{"compound": "cubic SrHfO₃", "space_group": "Pm-3m, #221", "method": "PBE", "formation energy [eV/atom]": -3.38, "expt.": "SrHfO3 (monoclinic): formation enthalpy -1827 kJ/mol"}
{"compound": "GeC", "space_group": "R-3m", "method": "PBE0@PBE", "calculated smallest direct gap [eV]": 3.421}
{"compound": "RhO₂", "space_group": "Fm-3m, #225", "method": "PBEsol", "density [g/cm³]": 7.833, "mean distance to the nearest neighbour [Å]": 2.102, "lattice constant a [Å]": 4.854, "shortest distance from Rh to another atom [Å]": 2.102, "expt.": "RhO2 (P42/mnm): density 7.2 g/cm³"}
{"compound": "Hg₂Zn₃S₃Se₂", "space_group": "R3m, #160", "method": "Stillinger-Weber (force field)", "shear modulus (Hill average) [GPa]": 25.53, "Young's modulus (Hill average) [GPa]": 68.78, "elastic constant C11 [GPa]": 112.1, "elastic constant C12 [GPa]": 57.23, "elastic constant C13 [GPa]": 54.95, "elastic constant C33 [GPa]": 115.3}
{"compound": "SnO₂", "space_group": "P4₂/nmc, #137", "method": "CHGNet 0.3.0 (machine-learned potential)", "lowest optical phonon at the zone centre (negative if imaginary) [cm⁻¹]": -128.2}
{"compound": "LiAg₂Pb", "space_group": "Fm-3m, #225", "method": "PBE", "formation energy [eV/atom]": -0.13}
{"compound": "Ga₂AlAs₂Sb", "space_group": "I-4m2, #119", "method": "HSE06", "calculated smallest direct gap [eV]": 0.953}
{"compound": "SrFe2HfO6", "space_group": "R3", "system": "+1% biaxial strain in the (0001) plane", "method": "r²SCAN", "calculated smallest direct gap [eV]": 1.890}
{"compound": "SbNbN₂Cl₂", "space_group": "R3m, #160", "system": "shear strain of +6.75% between the [1-100] and [0001] directions", "method": "PBE+D3(BJ)", "mean distance to the nearest neighbour [Å]": 2.297, "shortest distance from Nb to its first shell of neighbours [Å]": 2.013, "longest distance from Nb to its first shell of neighbours [Å]": 2.085}
{"compound": "Nb₂CIn MAX phase", "method": "PBEsol", "density of states within about 0.2 eV of the Fermi level [states/eV per atom]": 0.443}
{"compound": "Al₅P₂As₂Sb", "space_group": "I-4m2, #119", "method": "PBEsol", "shear modulus (Hill average) [GPa]": 38.70, "Young's modulus (Hill average) [GPa]": 98.66, "elastic constant C11 [GPa]": 133.6, "elastic constant C12 [GPa]": 31.09, "elastic constant C13 [GPa]": 55.21}
{"compound": "paraelectric CsH₂PO₄", "system": "-1.5% [001] uniaxial strain", "method": "PBEsol", "energy relative to the unstrained cell [meV/atom]": 0.271, "uniaxial stress, positive in tension [GPa]": -0.425}
{"compound": "HfNiGeSi", "space_group": "Pmn21", "system": "+2.4% biaxial strain in the (010) plane", "method": "SevenNet-0 (machine-learned potential)", "remark": "doubtful: it relaxed to a cell whose proportions differ from the given one's by over 8%", "energy relative to the unstrained cell [meV/atom]": 7.875, "mean in-plane stress, positive in tension [GPa]": 3.235}
{"compound": "Ga₂TeSe", "space_group": "P3m1, #156", "system": "biaxial ε_∥ = -1.6%, (0001) plane", "method": "PET-OMat-S+D3(BJ) (machine-learned potential)", "volume [Å³/atom]": 26.5}
{"compound": "InGa4P5", "space_group": "I-4", "method": "MACE-MPA-0 (machine-learned potential)", "bulk modulus [GPa]": 78}
{"compound": "CsLaS₂", "space_group": "R-3m, #166", "method": "PET-OMAD-S (machine-learned potential)", "remark": "without LO-TO splitting", "highest zone-center phonon [cm-1]": 221}
{"compound": "Pb₃SSeTe", "space_group": "I4mm, #107", "method": "PBEsol", "lattice constant a [Å]": 4.367, "lattice constant c [Å]": 18.50, "density [g/cm³]": 8.097, "mean distance to the nearest neighbour [Å]": 2.952}
{"compound": "CdSnO₂", "space_group": "P4mm, #99", "method": "r2SCAN+D3(BJ)", "hole mass (harmonic mean over directions) [m_e]": 0.735}
{"compound": "Pb₂HfSnO₆", "space_group": "I4mm, #107", "system": "at 6 GPa", "method": "LDA", "calculated smallest direct gap [eV]": 2.629}
{"compound": "CrFe₃O₆", "space_group": "R3, #146", "method": "LDA", "volume [Å³/atom]": 9.1}
{"compound": "hcp Pt", "method": "PBE", "lattice constant a [Å]": 2.761, "lattice constant c [Å]": 4.764, "density [g/cm³]": 20.59, "mean distance to the nearest neighbour [Å]": 2.761, "expt.": "Pt (Fm-3m): density 21.45 g/cm³ (pure)"}
{"compound": "ScInGa₂O₆", "space_group": "R3, #146", "system": "-3.6% [1-100] uniaxial strain", "method": "HSE06", "calculated smallest direct gap [eV]": 4.583}
{"compound": "Sn₂SSe", "space_group": "Pmn2₁, #31", "method": "HSEsol", "calculated smallest direct gap [eV]": 1.223}
{"compound": "MgZnNF", "space_group": "P-6m2, #187", "system": "biaxial ε_∥ = -2%, (0001) plane", "method": "PBEsol", "lowest optical phonon at the zone centre (negative if imaginary) [cm⁻¹]": 135.1}